First-principles data

## TiAu2Ga (P4/mmm)
WC results
remark: doubtful: it includes the strain energy of another functional's geometry
E_form: -0.3 eV atom⁻¹

## SrAg2 (P6/mmm)
HSE results
E_form: -0.3 eV atom⁻¹

## YCd4 (Pmma)
r²SCAN results
E_form: -0.2 eV atom⁻¹

## Cs2PdHgBr6 (I4/mmm)
PET-MAD-S 1.6 (machine-learned potential) results
E_form: -1.3 eV atom⁻¹

## CoCuAl (P3m1)
PET-OMat-S (machine-learned potential) results
E_form: 0.0 eV atom⁻¹

## Cs3RhF6 (C2/m)
GGA-PBEsol results
E_form: -2.3 eV atom⁻¹

## TaTiWMo5 (I4mm)
GGA-PBEsol results
E_form: -0.1 eV atom⁻¹

## ZrNiAl-type ErAgSn
GGA-PBEsol results
E_form: -0.6 eV atom⁻¹

## Ba2Sc2Sn2O (I4/mmm)
GGA-PBEsol results
E_form: -1.4 eV atom⁻¹

## Zr10MnW (P-1)
HSE results
remark: doubtful: it includes the strain energy of another functional's geometry
E_form: 0.2 eV atom⁻¹

## LuFeSi (Pnma)
OFR2 results
remark: doubtful: it includes the strain energy of another functional's geometry
E_form: -0.6 eV atom⁻¹

## Pb2HfZrO6 (Fm-3m)
MS1 results
remark: doubtful: it includes the strain energy of another functional's geometry
E_form: -2.5 eV atom⁻¹

## Fe7Cr6 (R-3m)
GGA-PBEsol results
remark: doubtful
E_form: 0.1 eV atom⁻¹

## PbZn6Te7 (R3m)
PET-OMat-S (machine-learned potential) results
E_form: -0.4 eV atom⁻¹

## RbKMgSnTe4 (P422)
MACE-MPA-0 (machine-learned potential) results
E_form: -0.8 eV atom⁻¹

## MoNi2Cu (I4/mmm)
GGA-PBEsol results
E_form: 0.1 eV atom⁻¹

## TiSnSe2Te2 (P2/m)
HSE06+D3(BJ) results
E_form: -0.6 eV atom⁻¹

## CoAu3In4 (P-3m1)
HSE results
E_form: 0.0 eV atom⁻¹

## BaCo2Si (P63/mmc)
HSE results
remark: doubtful
E_form: -0.3 eV atom⁻¹

## PbWS2Se2 (P-3m1)
vdW-DF3-opt1 results
E_form: -0.1 eV atom⁻¹

## HfZr2PtSe8 (P2/m)
DFT-LDA results
remark: doubtful: it includes the strain energy of another functional's geometry
E_form: -1.1 eV atom⁻¹

## Mn3AuN (P-4m2)
GGA-PBEsol results
remark: doubtful: two programs disagree under PBEsol
E_form: -0.3 eV atom⁻¹

## CoMnS3 (P21/m)
PET-OMat-S (machine-learned potential) results
E_form: -0.5 eV atom⁻¹

## HfZrIr2Co2Pb2 (P-4m2)
GGA-PBEsol results
E_form: -0.2 eV atom⁻¹